CePd2Al in Pnma, #62 by r2SCAN => net magnetic moment 0.0 μB per atom
TiTa3Nb2 in Cmmm, #65 by r2SCAN => net magnetic moment 0.0 μB per atom
TaTe5 in Cmcm, #63 by r²SCAN+rVV10 => net magnetic moment 0.0 μB per atom
Cu8Mn7FeO16 in P-1, #2 by r²SCAN+U (remark: the magnetic order is undecided) => net magnetic moment 0.0 μB per atom